When diffusion of the interstitial H along the Σ5 (310)[001] symmetric tilt grain boundary in fluorite CoSi2 is calculated with RPBE (remark: not checked against measurements), the segregation energy relative to the same defect in bulk CoSi2 (negative = favourable) is -0.70 eV.